First-principles data

bare Ru(0001), surface Ru atom (bonded to 9 Ru, and to S of the adsorbate; level with the adsorbate-free surface's top heavy atom; one of 2 alike) beside intact adsorbed SF4, coverage 0.99 per nm² by PBEsol ΔSCF on r2SCAN+rVV10 geometries (remark: its lab check passed, but had no case like this; at best metastable, as a reacted form is lower) → Ru 3d5/2 binding energy (referenced to the Fermi level, calibrated to one measured line) 279.64 eV, Ru 3d5/2 chemical shift referenced to the substrate's own Ru 3d5/2 line -0.36 eV
wz-Al0.67Sc0.33N with a cation-site B concentration of 16.7%, (0001) film, +1% biaxial strain, one Al24Sc16B8N48 SQS, lowest-barrier unconstrained switching path found, 48 f.u. by r2SCAN+rVV10 (remark: not checked against measurements) → switching barrier E_b 75.0 meV per formula unit
N on O's site with added H near the interface of amorphous SiO2 on amorphous InGaZnO4 (model 2), distance from interface 1 into the amorphous InGaZnO4: 1.5 Å by HSE (remark: one site in one model; a metastable level; the passivant doesn't stay bonded at the defect; a nearby site is lower; a lower state of another sort isn't counted; includes a wider rearrangement of the stack; an unsure charge correction; its depth differs with its charge; this method missed its lab check) → thermodynamic charge-state transition energy (+4/+3) measured from the valence band top of amorphous InGaZnO4 1.52 eV
gas-phase dissociative ionization e⁻ + Rh(hfac) → Rh + hfac⁺ (rearranged) + 2 e⁻, hfac: hexafluoroacetylacetonato by B2GP-PLYP-D3(BJ)//ωB97X-D3(BJ) (remark: not checked against measurements; a ground state's spin is unsure; an atom's spin-orbit lowering may be too small) → 0 K thermochemical threshold energy 13.84 eV
bare Si(100), with buckled dimers (p(2×2)), band of the C-C stretch of CH3 bonded to C (one mode per cell) at the reacting site after the step Hf(NEtMe)4 → Hf(NEtMe)3* + NEtMe*, 1.2 nm² cell by r2SCAN+rVV10 (remark: the product may have lower forms) → harmonic frequency 1048 cm⁻¹
amorphous SiO2 surface with an OH density of 4.1 nm⁻², reaction O-H* + Ru(EtCp)2 → O-Ru(EtCp)* + EtCpH (Ru(EtCp)2 = bis(ethylcyclopentadienyl)ruthenium) at a full inhibitor layer of benzotriazole (bound by benzotriazole + OH* → C6H4N3* + H2O; 2.1 per nm²), surface cell area 1.45 nm², p = 10 Pa by transition-state theory on optB88-vdW//r2SCAN+rVV10 (remark: not checked against measurements; an unconfirmed saddle; one patch of a glass that a learned potential made; the separated products may be too high; the slab has a lower form; with estimated vibrations) → lg(r_net / s⁻¹) per site, competing pathways excluded, T = 150 °C -16.6, lg(r_net / s⁻¹) per site, competing pathways excluded, T = 250 °C -13.5, lg(r_net / s⁻¹) per site, competing pathways excluded, T = 350 °C -11.8
monoclinic Hf0.5Zr0.5O2 (P21/c) containing Nb substituents at 12.5% of cation sites, with charge neutrality kept by cation vacancies at 3.12% of cation sites, cell and ions relaxed to zero stress, single Zr14Hf13Nb4O64 SQS cell by HSE06 on r2SCAN+rVV10 geometries (remark: not checked against measurements) → HOMO offset relative to the polar orthorhombic Pca2_1 phase, with levels aligned at the anions -0.11 eV, CBO with respect to the polar Pca21 phase, aligned at the anions 0.08 eV
amorphous Si3N4, surface groups: 4.3 NH2/nm² + 4.3 NH/nm², reaction [C6H5S]* + HfCl4 → Cl* + [C6H5S]HfCl3 at a full inhibitor layer of benzenethiol (bound by PhSH + NH2* → C6H5S* + NH3; 3.4 per nm²), less one molecule per cell,, surface cell area 1.16 nm² by r2SCAN+rVV10 (remark: not checked against measurements; its edge-sharing tetrahedra may be unusually reactive; one patch of a glass that a learned potential made; the slab has a lower form) → reaction energy with the products still adsorbed, referenced to the separated reactants -0.84 eV, reaction energy including product desorption, relative to the separated reactants 0.57 eV
splitting of chemisorbed CH3CH2C into adsorbed CH3CHC and a hydrogen adatom on Al-terminated RuAl(100) by RPBE//rev-vdW-DF2 (remark: not checked against measurements) → ΔE of reaction with adsorbates at infinite separation 0.09 eV
180° polarization domain wall on the (010) plane of orthorhombic HfO2 (space group No. 29, Pca2_1), with the tetragonal pattern reversed and the polar layers shifted by half a cell, at +1% biaxial strain across the polar axis by r²SCAN (remark: not checked against measurements; the cell's two walls differ; the path didn't fully converge; the true top may be higher) → coherent domain-wall motion barrier per step, with O kept in its cation tetrahedron 223.2 mJ/m²
BCl3 adsorbed on Ni(111) by detailed balance with unit sticking on rev-vdW-DF2 (remark: this method missed its lab check on binding energies) → log10 k_des (s⁻¹) at 200 °C 4.5, log10 k_des (s⁻¹) at 300 °C 6.5, log10 k_des (s⁻¹) at 400 °C 7.8
*SiHF → *SiF + *H over Mo(111) by r2SCAN+rVV10//rev-vdW-DF2 (remark: the same calculation in rev-vdW-DF2 missed its lab check) → barrier height from the adsorbed reactant to the transition state 0.13 eV
O interstitial in an Mo(110)/amorphous Al2O3/Mo(110) stack, interface 1, 8.8 Å from the electrode's outermost plane, within the amorphous Al2O3, 8.9×10¹³ per cm² by r²SCAN (remark: one site in one model; includes another atom's leaving its site; includes a wider rearrangement of the stack; a lone defect's would differ; only one void was searched; not checked against measurements) → formation energy with E_F at the electrode Fermi level, relative to O2 molecules -4.17 eV
clean amorphous InGaZnO4, I atom (in H2ISi; bonded to Si) of reacted SiH2I2 (split into H2ISi (on O) and I (on Zn)), surface coverage 0.86 nm⁻² by r2SCAN ΔSCF on r2SCAN+rVV10 geometries (remark: not checked against measurements; one small patch, and a learned potential made the glass; other products may be lower) → I 3d5/2 core-level shift with respect to Si-bound I in gaseous SiH2I2 -0.72 eV, I 3d5/2 initial-state shift vs. Si-bound I in SiH2I2(g) 0.27 eV, final-state component ΔE_final of the I 3d5/2 shift from I bonded to Si in SiH2I2 gas -0.99 eV
Mg/Sn co-substituted wurtzite AlN with cation-site fractions of 8.33% Mg and 8.33% Sn, cell and ions relaxed to zero stress, single Al40Mg4Sn4N48 SQS cell by r²SCAN (remark: not checked against measurements) → lattice parameter a 3.161 Å, lattice parameter c 5.053 Å
(100) HfF4 with one additional HfF4 unit, added Hf atom (originally bonded to 6 F) carrying 2 Br (the surface has 2 F fewer), 1.52 nm² supercell by r2SCAN+rVV10 → Hf Bader charge 2.69 e, overall QTAIM (Bader) charge of the ligands -1.12 e, outward displacement of the Hf atom 0.21 Å, d_min(Hf–surface) 2.05 Å, number of surface bonds retained by the Hf atom 3